We ran DFT-r2SCAN on Y₂Pd₂O₅ [P4₂/m] and found that its Bader volume averaged over Y sites is 12.1 Å^3, its Bader volume averaged over Pd sites is 15.3 Å^3 and its Bader volume averaged over O sites is 11.4 Å^3.
We ran DFT-r2SCAN on LaNi₁₀Si₂ [P4/nmm] and found that its Bader volume averaged over La sites is 18.0 Å^3, its Bader volume averaged over Ni sites is 11.7 Å^3 and its Bader volume averaged over Si sites is 11.4 Å^3.
When IrSI [Pmmn] is calculated with r2SCAN+rVV10, the Bader volume averaged over Ir sites is 16.9 Å^3, the Bader volume averaged over S sites is 17.8 Å^3 and the Bader volume averaged over I sites is 39.8 Å^3.
When LaCoAl [P21/c] is calculated with DFT-r2SCAN, the Bader volume averaged over La sites is 23.5 Å^3, the Bader volume averaged over Co sites is 24.6 Å^3 and the Bader volume averaged over Al sites is 15.1 Å^3.
When ScPtGaSi [Cmc2₁] is calculated with DFT-r2SCAN, the Bader volume averaged over Sc sites is 11.0 Å^3, the Bader volume averaged over Pt sites is 23.3 Å^3, the Bader volume averaged over Ga sites is 15.1 Å^3 and the Bader volume averaged over Si sites is 15.2 Å^3.
We ran DFT-r2SCAN on Zn2Ti2SnO7 [Cmcm] and found that its Bader volume averaged over Zn sites is 10.4 Å^3, its Bader volume averaged over Ti sites is 8.4 Å^3, its Bader volume averaged over Sn sites is 20.3 Å^3 and its Bader volume averaged over O sites is 15.0 Å^3.
When Sc2HfZr6 [C2/m] is calculated with DFT-r2SCAN, the Bader volume averaged over Sc sites is 14.1 Å^3, the Bader volume averaged over Hf sites is 28.4 Å^3 and the Bader volume averaged over Zr sites is 25.7 Å^3.
We ran r2SCAN+rVV10 on Rb2CaYbSb2 [P-4m2] and found that its Bader volume averaged over Rb sites is 34.2 Å^3, its Bader volume averaged over Ca sites is 16.5 Å^3, its Bader volume averaged over Yb sites is 21.9 Å^3 and its Bader volume averaged over Sb sites is 65.6 Å^3.